DFT results

[DFT (r2SCAN)] MnNi5As in P4/mmm: ratio of the second-greatest to the greatest of the three principal plasma energies = 0.85, share of sunlight that a flat surface absorbs = 38 %, plasmonic quality −ε1/ε2 at 1064 nm = 0.00, reflectance at 1064 nm = 63 %, contrast of the reflectance between polarisations at 1064 nm = 7 points
[DFT (r2SCAN)] YNi3Si2 in No. 74: ratio of the second-greatest to the greatest of the three principal plasma energies = 0.77, share of sunlight that a flat surface absorbs = 49 %, transmittance of daylight through a film 10 nm thick = 34 %, plasmonic quality −ε1/ε2 at 633 nm = 0.00, reflectance at 633 nm = 43 %, contrast of the reflectance between polarisations at 633 nm = 22 points
[DFT (r2SCAN)] Ca2Cu12Zn5 in No. 166: ratio of the second-greatest to the greatest of the three principal plasma energies = 0.93, share of sunlight that a flat surface absorbs = 20 %, transmittance of daylight through a film 10 nm thick = 36.4 %, plasmonic quality −ε1/ε2 at 555 nm = 1.33, reflectance at 555 nm = 72 %, contrast of the reflectance between polarisations at 555 nm = 0 points
[DFT (r2SCAN)] Ta3SiC in No. 63: ratio of the second-greatest to the greatest of the three principal plasma energies = 0.71, share of sunlight that a flat surface absorbs = 43 %, transmittance of daylight through a film 10 nm thick = 24 %, plasmonic quality −ε1/ε2 at 633 nm = 0.00, reflectance at 633 nm = 56 %, contrast of the reflectance between polarisations at 633 nm = 6 points
[DFT (r2SCAN)] YPt2Sn in No. 194: ratio of the second-greatest to the greatest of the three principal plasma energies = 1, share of sunlight that a flat surface absorbs = 43 %, transmittance of daylight through a film 200 nm thick = 0.00 %, plasmonic quality −ε1/ε2 at 555 nm = 0.08, reflectance at 555 nm = 41 %, contrast of the reflectance between polarisations at 555 nm = 4 points
[DFT (r2SCAN)] Cr3S4-type FeTi2S4 in No. 12: ratio of the second-greatest to the greatest of the three principal plasma energies = 0.91, share of sunlight that a flat surface absorbs = 61 %, transmittance of daylight through a film 200 nm thick = 0.00 %, plasmonic quality −ε1/ε2 at 555 nm = 0.00, reflectance at 555 nm = 29 %, contrast of the reflectance between polarisations at 555 nm = 6 points
[DFT (r2SCAN)] BiSc6Se5 in No. 12: ratio of the second-greatest to the greatest of the three principal plasma energies = 0.98, share of sunlight that a flat surface absorbs = 51 %, transmittance of daylight through a film 200 nm thick = 0.00 %, plasmonic quality −ε1/ε2 at 555 nm = 0.00, reflectance at 555 nm = 24 %, contrast of the reflectance between polarisations at 555 nm = 2 points
[DFT (r2SCAN)] Fe2Co3Al in No. 164: ratio of the second-greatest to the greatest of the three principal plasma energies = 1, share of sunlight that a flat surface absorbs = 41 %, transmittance of daylight through a film 10 nm thick = 20 %, plasmonic quality −ε1/ε2 at 300 nm = 0.66, reflectance at 300 nm = 57 %, contrast of the reflectance between polarisations at 300 nm = 0 points
[r2SCAN+rVV10] Hf4CN in No. 109: ratio of the second-greatest to the greatest of the three principal plasma energies = 0.90, share of sunlight that a flat surface absorbs = 51 %, transmittance of daylight through a film 10 nm thick = 35 %, plasmonic quality −ε1/ε2 at 1064 nm = 0.02, reflectance at 1064 nm = 54 %, contrast of the reflectance between polarisations at 1064 nm = 16 points
[r2SCAN+rVV10] V5GaC2 in No. 71: ratio of the second-greatest to the greatest of the three principal plasma energies = 0.96, share of sunlight that a flat surface absorbs = 42 %, transmittance of daylight through a film 10 nm thick = 21 %, plasmonic quality −ε1/ε2 at 633 nm = 0.00, reflectance at 633 nm = 55 %, contrast of the reflectance between polarisations at 633 nm = 10 points
[DFT (r2SCAN)] Co4Ga3Ge in No. 146: ratio of the second-greatest to the greatest of the three principal plasma energies = 0.98, share of sunlight that a flat surface absorbs = 47 %, transmittance of daylight through a film 200 nm thick = 0.00 %, plasmonic quality −ε1/ε2 at 555 nm = 0.04, reflectance at 555 nm = 52 %, contrast of the reflectance between polarisations at 555 nm = 2 points
[r2SCAN+rVV10] Sn4Se4Br in No. 164: ratio of the second-greatest to the greatest of the three principal plasma energies = 1, share of sunlight that a flat surface absorbs = 64 %, transmittance of daylight through a film 10 nm thick = 37 %, plasmonic quality −ε1/ε2 at 633 nm = 0.00, reflectance at 633 nm = 37 %, contrast of the reflectance between polarisations at 633 nm = 3 points
[DFT (r2SCAN)] ZrTiCo in No. 74: ratio of the second-greatest to the greatest of the three principal plasma energies = 0.93, share of sunlight that a flat surface absorbs = 40 %, transmittance of daylight through a film 10 nm thick = 17 %, plasmonic quality −ε1/ε2 at 633 nm = 0.00, reflectance at 633 nm = 59 %, contrast of the reflectance between polarisations at 633 nm = 6 points
[DFT (r2SCAN)] ScAlGe in No. 63: ratio of the second-greatest to the greatest of the three principal plasma energies = 0.86, share of sunlight that a flat surface absorbs = 45 %, transmittance of daylight through a film 10 nm thick = 20 %, plasmonic quality −ε1/ε2 at 633 nm = 0.00, reflectance at 633 nm = 54 %, contrast of the reflectance between polarisations at 633 nm = 8 points
[DFT (r2SCAN)] Mo3S3Br in No. 148: ratio of the second-greatest to the greatest of the three principal plasma energies = 1, share of sunlight that a flat surface absorbs = 62 %, transmittance of daylight through a film 200 nm thick = 0.00 %, plasmonic quality −ε1/ε2 at 555 nm = 0.00, reflectance at 555 nm = 39 %, contrast of the reflectance between polarisations at 555 nm = 1 points
[DFT (r2SCAN)] Hf2Ni2P3 in No. 12: ratio of the second-greatest to the greatest of the three principal plasma energies = 0.99, share of sunlight that a flat surface absorbs = 47 %, transmittance of daylight through a film 10 nm thick = 29 %, plasmonic quality −ε1/ε2 at 633 nm = 0.00, reflectance at 633 nm = 48 %, contrast of the reflectance between polarisations at 633 nm = 5 points
[DFT (r2SCAN)] TaMoN in P4/nmm: ratio of the second-greatest to the greatest of the three principal plasma energies = 1, share of sunlight that a flat surface absorbs = 43 %, transmittance of daylight through a film 10 nm thick = 24 %, plasmonic quality −ε1/ε2 at 633 nm = 0.00, reflectance at 633 nm = 61 %, contrast of the reflectance between polarisations at 633 nm = 14 points
[DFT (r2SCAN)] Pd3Se8 in No. 148: ratio of the second-greatest to the greatest of the three principal plasma energies = 1, share of sunlight that a flat surface absorbs = 51 %, transmittance of daylight through a film 10 nm thick = 37 %, plasmonic quality −ε1/ε2 at 633 nm = 0.00, reflectance at 633 nm = 43 %, contrast of the reflectance between polarisations at 633 nm = 17 points
[DFT (r2SCAN)] GeSb4S4 in No. 164, wavelength: 633, thickness: 10 (remark: only rough, in a semimetal): ratio of the second-greatest to the greatest of the three principal plasma energies = 1
[DFT (r2SCAN)] Zr3Si in No. 86: ratio of the second-greatest to the greatest of the three principal plasma energies = 0.80, share of sunlight that a flat surface absorbs = 42 %, transmittance of daylight through a film 10 nm thick = 25 %, plasmonic quality −ε1/ε2 at 633 nm = 0.089, reflectance at 633 nm = 56 %, contrast of the reflectance between polarisations at 633 nm = 0 points
[r2SCAN+rVV10] ThCoSn in P-62m: ratio of the second-greatest to the greatest of the three principal plasma energies = 0.54, share of sunlight that a flat surface absorbs = 44 %, transmittance of daylight through a film 200 nm thick = 0.00 %, plasmonic quality −ε1/ε2 at 555 nm = 0.00, reflectance at 555 nm = 54 %, contrast of the reflectance between polarisations at 555 nm = 3 points
[DFT (r2SCAN)] Mn3Si in No. 225: ratio of the second-greatest to the greatest of the three principal plasma energies = 1, share of sunlight that a flat surface absorbs = 50 %, transmittance of daylight through a film 10 nm thick = 25 %, plasmonic quality −ε1/ε2 at 532 nm = 0.00, reflectance at 532 nm = 48 %, contrast of the reflectance between polarisations at 532 nm = 0 points
[DFT (r2SCAN)] B2 NiSi in No. 221: ratio of the second-greatest to the greatest of the three principal plasma energies = 1, share of sunlight that a flat surface absorbs = 34 %, transmittance of daylight through a film 200 nm thick = 0.00 %, plasmonic quality −ε1/ε2 at 555 nm = 0.78, reflectance at 555 nm = 67 %, contrast of the reflectance between polarisations at 555 nm = 0 points
[DFT (r2SCAN)] Nb5W3 in No. 123: ratio of the second-greatest to the greatest of the three principal plasma energies = 1, share of sunlight that a flat surface absorbs = 33 %, transmittance of daylight through a film 200 nm thick = 0.00 %, plasmonic quality −ε1/ε2 at 555 nm = 0.07, reflectance at 555 nm = 57 %, contrast of the reflectance between polarisations at 555 nm = 0 points
[r2SCAN+rVV10] Ti5C4N in No. 166: ratio of the second-greatest to the greatest of the three principal plasma energies = 1, share of sunlight that a flat surface absorbs = 52 %, transmittance of daylight through a film 10 nm thick = 25 %, plasmonic quality −ε1/ε2 at 1064 nm = 0.03, reflectance at 1064 nm = 45 %, contrast of the reflectance between polarisations at 1064 nm = 9 points
[DFT (r2SCAN)] Pd3Te8 in No. 148: ratio of the second-greatest to the greatest of the three principal plasma energies = 0.67, share of sunlight that a flat surface absorbs = 33 %, transmittance of daylight through a film 10 nm thick = 24 %, plasmonic quality −ε1/ε2 at 633 nm = 0.30, reflectance at 633 nm = 59 %, contrast of the reflectance between polarisations at 633 nm = 15 points
[r2SCAN+rVV10] ScMgIn in No. 194: ratio of the second-greatest to the greatest of the three principal plasma energies = 0.75, share of sunlight that a flat surface absorbs = 44 %, transmittance of daylight through a film 200 nm thick = 0.00 %, plasmonic quality −ε1/ε2 at 555 nm = 0.00, reflectance at 555 nm = 53 %, contrast of the reflectance between polarisations at 555 nm = 0 points
[DFT (r2SCAN)] Lu5Ge3 in No. 193: ratio of the second-greatest to the greatest of the three principal plasma energies = 0.91, share of sunlight that a flat surface absorbs = 52 %, transmittance of daylight through a film 10 nm thick = 23 %, plasmonic quality −ε1/ε2 at 250 nm = 0.00, reflectance at 250 nm = 36 %, contrast of the reflectance between polarisations at 250 nm = 6 points
[DFT (r2SCAN)] CuCr2Te4 in No. 227: ratio of the second-greatest to the greatest of the three principal plasma energies = 1, share of sunlight that a flat surface absorbs = 61 %, transmittance of daylight through a film 10 nm thick = 36 %, plasmonic quality −ε1/ε2 at 633 nm = 0.00, reflectance at 633 nm = 35 %, contrast of the reflectance between polarisations at 633 nm = 0 points
[DFT (r2SCAN)] Sr2NiIr2 in No. 71: ratio of the second-greatest to the greatest of the three principal plasma energies = 0.67, share of sunlight that a flat surface absorbs = 47 %, transmittance of daylight through a film 200 nm thick = 0.00 %, plasmonic quality −ε1/ε2 at 555 nm = 0.00, reflectance at 555 nm = 47 %, contrast of the reflectance between polarisations at 555 nm = 24 points
[DFT (r2SCAN)] ScPtP in No. 62 (remark: only rough, in a semimetal): ratio of the second-greatest to the greatest of the three principal plasma energies = 0.86
[DFT (r2SCAN)] ZrMnPt6 in No. 123: ratio of the second-greatest to the greatest of the three principal plasma energies = 1, share of sunlight that a flat surface absorbs = 41 %, transmittance of daylight through a film 10 nm thick = 13 %, plasmonic quality −ε1/ε2 at 633 nm = 0.00, reflectance at 633 nm = 58 %, contrast of the reflectance between polarisations at 633 nm = 1 points